HfTa$_2$ZrSi$_4$ in Pmm2, orthorhombic, +1% biaxial strain parallel to (001) / DFT (r2SCAN) / N(E) within ~0.2 eV of E$_F$ 0.391 states/eV per atom / strain energy per atom 2.183 meV per atom / average in-plane stress (tensile positive) 2.034 GPa
Ga$_5$PAs$_2$Sb$_2$ in R3m, rhombohedral, 1.5 GPa / DFT-PBEsol (remark: doubtful) / N(E) within ~0.2 eV of E$_F$ 0.033 states/eV per atom
Zn$_4$S$_3$O in Cm, monoclinic / DFT-PBE / m$_h$* (harmonic average over directions) 0.400 m₀
beta-silicon nitride in P6$_3$/m, hexagonal, +1% biaxial strain parallel to (10$\bar{1}$0) / PBE+D3(BJ) / electron effective mass m* 0.50 m₀ [experimental value: Si3N4 (amorphous): electron mass = 0.5 m_e (film, approximate value)]
SnWO$_5$ in Cm, monoclinic, -0.75% biaxial strain parallel to (001) / DFT (r2SCAN) (remark: doubtful: the cell may not be fully relaxed) / volume 12.7 Å³/atom
FeNiAsBr in P3m1, trigonal / DFT (LDA) / N(E) within ~0.2 eV of E$_F$ 1.209 states/eV per atom / ⟨v$_F$⟩ 1.811 10⁵ m/s / electron spin polarization in an energy window around E$_F$ -38.08 % / highest spin moment of any atom 2.034 μ_B
Ba$_2$ScTaO$_6$ in Amm2, orthorhombic, +0.5% strain applied along the [010] axis / DFT-PBE / volume 14.6 Å³/atom
L12 Pt3In in Pm-3m, +1.6% biaxial strain in the (111) plane, other dimensions held / DFT-PBE / DOS(E$_F$) 0.899 states/eV per atom / ⟨v$_F$⟩ 3.603 10⁵ m/s / strain energy per atom 11.71 meV per atom / average in-plane stress (tensile positive) 6.552 GPa
CuIn in Pm-3m / DFT-PBE / N(E) within ~0.2 eV of E$_F$ 0.407 states/eV per atom / ⟨v$_F$⟩ 10.68 10⁵ m/s
Al$_6$S$_7$ in P2$_1$/m, monoclinic / DFT-PBEsol / E$_{form}$ -0.88 eV/atom
CaIn$_2$Si$_2$ in P4mm, tetragonal, +2% biaxial strain parallel to (001) / WC / N(E) within ~0.2 eV of E$_F$ 0.219 states/eV per atom
InGaS$_3$ in P6$_3$/mmc, hexagonal / PET-MAD-S 1.6 (machine-learned potential) (remark: without LO-TO splitting) / highest phonon wavenumber at q = 0 (without LO–TO splitting) 370 1/cm
O3-NaVS$_2$ in R$\bar{3}$m, rhombohedral / DFT (LDA) (remark: not the ground state) / N(E) within ~0.2 eV of E$_F$ 1.116 states/eV per atom / ⟨v$_F$⟩ 0.953 10⁵ m/s / electron spin polarization in an energy window around E$_F$ 85.96 % / highest spin moment of any atom 1.692 μ_B
Pd (palladium), 6 GPa / DFT (r2SCAN) / computed E$_g$ 0.00 eV [experimental value: Pd (Fm-3m) at ambient pressure: band gap = 0 eV (a metal, no gap)]
chalcopyrite lithium indium telluride in I$\bar{4}$2d, tetragonal / DFT-PBEsol / volume 32.7 Å³/atom
Sc3Ga2N5 in R-3m, on the lattice of Sc3In2N5 / DFT-PBEsol / avg. NN distance r$_{NN}$ 2.263 Å / average distance from the Ga site to its 6 nearest neighbors 2.245 Å